Calculated properties

Rh5V3 [Amm2, No. 38] was studied in PBEsol, where its calculated band gap equals 0.00 eV.
Within PBE0, BF2 [P21/c] (at 4 GPa) is found to have a calculated band gap of 7.50 eV.
Within rMGGAC, KHg2InSe4 [I222] (+4.5% shear strain between [100] and [010]) (remark: doubtful: the run may have ended in a false, metastable or unconverged electronic or spin state) is found to have a calculated band gap of 2.19 eV.
Within PBEsol+DMFT, Pt3Rh [P4/mmm, No. 123] is found to have a calculated band gap of 0.00 eV.
Within mBEEF, AgCu2Al2 [Cm] is found to have a calculated band gap of 0.00 eV.
Within HSE06, TaMg2N3 [Cmc21, No. 36] is found to have a calculated band gap of 4.12 eV.
Within HSE06, delafossite CuAlO2 [R-3m] (-3% biaxial strain in the (11-20) plane) is found to have a calculated band gap of 3.66 eV.
Within HSE06, Na2BiIO6 [Fm-3m] (remark: doubtful: two programs disagree under PBEsol) is found to have a calculated band gap of 2.33 eV.
Within HSE06, In2GaAlAs2P2 [Cm] is found to have a calculated band gap of 1.50 eV.
Within HSE06, TiHf2NbC4 [Pmm2] (on the lattice of TiTa2NbC4) is found to have a calculated band gap of 0.00 eV.
Within HSE06, AlZr2 [I4/mcm, No. 140] (uniaxially strained by +3% along [100]) is found to have a calculated band gap of 0.00 eV. Experiment gives unstrained AlZr2 (phase not stated) a band gap of 0 eV (metallic, no gap).
Within HSE06, HgCu2SiS4 [I-42m, No. 121] is found to have a calculated band gap of 1.56 eV.